DFT results

We ran DFT (PBE) on the (1 1 0) surface of ZrGeTe4 (#36) (thickness t = 3.8 Å) and found that its nearest-neighbor distance averaged over all atoms is 2.703 Å, its slab thickness between the outermost nuclei is 4.477 Å and its minimum interatomic distance is 2.625 Å. We ran DFT (PBE) on the (11-20) surface of Hg2SSe (P3m1) (4.3 Å film) and found that its nearest-neighbor distance averaged over all atoms is 2.514 Å, its slab thickness between the outermost nuclei is 2.742 Å and its minimum interatomic distance is 2.474 Å. When the (1 1 0) surface of c-BN (thickness t = 5.1 Å) is calculated with DFT (PBEsol), the nearest-neighbor distance averaged over all atoms is 1.482 Å, the slab thickness between the outermost nuclei is 3.806 Å and the minimum interatomic distance is 1.455 Å. When a sheet of In2SeS (P-3m1) (2 layers) is calculated with PBE+D3(BJ), the nearest-neighbor distance averaged over all atoms is 2.596 Å, the height difference Δz between the highest and lowest atoms is 13.60 Å and the avg. interlayer spacing is 8.408 Å. We ran DFT (PBE) on the (11-20) surface of InAl2N3 (#156) (thickness t = 9.8 Å) and found that its nearest-neighbor distance averaged over all atoms is 1.905 Å, its slab thickness between the outermost nuclei is 8.820 Å and its minimum interatomic distance is 1.787 Å. We ran DFT (PBE) on the (0 1 0) surface of gamma-TeO2 (#19) (thickness t = 7.7 Å) and found that its nearest-neighbor distance averaged over all atoms is 1.885 Å, its slab thickness between the outermost nuclei is 6.832 Å and its minimum interatomic distance is 1.813 Å. We ran DFT (PBE) on the (010) surface of Ti2N2O (Cc) (10.3 Å film) and found that its nearest-neighbor distance averaged over all atoms is 1.885 Å, its slab thickness between the outermost nuclei is 9.557 Å and its minimum interatomic distance is 1.829 Å. When the (0 1 0) surface of InGaAlAs3 (#44) (thickness t = 8.2 Å) is calculated with r2SCAN meta-GGA, the nearest-neighbor distance averaged over all atoms is 2.474 Å, the slab thickness between the outermost nuclei is 6.772 Å and the minimum interatomic distance is 2.419 Å. When the (100) surface of LiP5 (Pna21) (5.2 Å film) is calculated with DFT (PBE), the nearest-neighbor distance averaged over all atoms is 2.269 Å, the slab thickness between the outermost nuclei is 3.793 Å and the minimum interatomic distance is 2.202 Å. We ran r2SCAN meta-GGA on the (100) surface of RuNiSi2 (Pmn21) (6.0 Å film) and found that its nearest-neighbor distance averaged over all atoms is 2.283 Å, its slab thickness between the outermost nuclei is 4.367 Å and its minimum interatomic distance is 2.237 Å. When the (1 0 0) surface of MgAlB4 (#71) (thickness t = 6.1 Å) is calculated with r2SCAN meta-GGA, the nearest-neighbor distance averaged over all atoms is 1.894 Å, the slab thickness between the outermost nuclei is 5.066 Å and the minimum interatomic distance is 1.602 Å. When the (1 0 0) surface of LaNi2Ge2 (#139) (thickness t = 4.2 Å) is calculated with r2SCAN meta-GGA, the nearest-neighbor distance averaged over all atoms is 2.411 Å, the slab thickness between the outermost nuclei is 2.541 Å and the minimum interatomic distance is 2.351 Å. When the (11-20) surface of NaAlSSe (#160) (thickness t = 9.0 Å) is calculated with DFT-LDA, the nearest-neighbor distance averaged over all atoms is 2.433 Å, the slab thickness between the outermost nuclei is 7.753 Å and the minimum interatomic distance is 2.246 Å. When the (1 0 0) surface of Al3Sn (#139) (thickness t = 10.6 Å) is calculated with DFT (PBEsol), the nearest-neighbor distance averaged over all atoms is 2.946 Å, the slab thickness between the outermost nuclei is 8.697 Å and the minimum interatomic distance is 2.916 Å. When the (1 0 0) surface of RuAsN (#31) (thickness t = 4.2 Å) is calculated with DFT (PBEsol), the nearest-neighbor distance averaged over all atoms is 1.906 Å, the slab thickness between the outermost nuclei is 3.469 Å and the minimum interatomic distance is 1.888 Å. We ran DFT (PBE) on the (1 0 0) surface of Au4N3F3 (#5) (thickness t = 17.9 Å) and found that its nearest-neighbor distance averaged over all atoms is 2.014 Å, its slab thickness between the outermost nuclei is 17.56 Å and its minimum interatomic distance is 1.858 Å.